{"compound": "cadmium indium chromium sulfide CdInCrS₄", "space_group": "Imma, orthorhombic", "method": "r²SCAN+rVV10", "density [g/cm^3]": 4.59, "ΔE vs. competing phases [meV per atom]": 23, "cohesive energy of the solid [eV/atom]": 3.76}
{"compound": "tin vanadium oxide SnV₂O₇", "space_group": "Pa3̄, cubic", "method": "r²SCAN+rVV10", "formation enthalpy [eV/atom]": -2.3}
{"compound": "Li2W2O7", "space_group": "P-1", "method": "the study of doping limits (r²SCAN, against HSE06's band edges)", "E_pin(p-type) − E_VBM [eV]": 2.17}
{"compound": "PdInSb", "space_group": "F-43m", "method": "r2SCAN", "K0 [GPa]": 91}
{"compound": "thallium lead tungsten oxide Tl₂PbW₂O₈", "space_group": "R3̄m, rhombohedral", "method": "r²SCAN+rVV10", "electron density-of-states effective mass [m₀]": 4.28, "hole DOS mass [m₀]": 6.27, "minimum interband spacing to the next-higher band over near-edge electron states [eV]": 0.40, "electron effective mass in the lightest direction [m₀]": 1.11, "maximum directional electron effective mass [m₀]": 1.22, "energy of the lowest opposite-spin conduction state above the conduction band minimum [eV]": 0.00}
{"compound": "intermetallic IrBi₂", "space_group": "P2₁/c, monoclinic", "system": "(111̄) surface plane", "method": "r²SCAN+rVV10", "work function φ [eV]": 4.0}
{"compound": "LiCu2SbS4", "space_group": "I-42m", "system": "(112) surface", "method": "r2SCAN", "remark": "may be polar", "surface energy per unit area [J m-2]": 0.4}
{"compound": "praseodymium manganese copper antimonide Pr₂Mn₃Cu₉Sb₇", "space_group": "P6̄, hexagonal", "method": "r2SCAN", "remark": "4f moments left out; the magnetic order is undecided", "largest atom-resolved magnetic moment [μB]": 4.19, "μ0M [T]": 0.14, "Fermi-level spin polarization magnitude [%]": 16, "energy advantage of parallel spin alignment over the best alternative arrangement [meV per magnetic atom]": -78}
{"compound": "intermetallic Mg₄RhAg₃", "space_group": "Im3̄m, cubic", "method": "r2SCAN", "surface energy of the most stable facet and termination [J m-2]": 0.91, "work function of the most stable termination of the lowest-energy surface [eV]": 4.14}
{"compound": "intermetallic Mg₂PdAl₃", "space_group": "R3̄m, rhombohedral", "system": "(022̄1) surface plane", "method": "r2SCAN", "surface energy per unit area [J m-2]": 0.9}
{"compound": "SrPb2Cl6", "space_group": "Pnnm", "method": "r2SCAN", "formation enthalpy [eV/atom]": -1.8}
{"compound": "lithium thallium cadmium selenide LiTlCdSe₃", "space_group": "Cm, monoclinic", "method": "r²SCAN+rVV10", "magnetization M [μ_B/atom]": 0.0}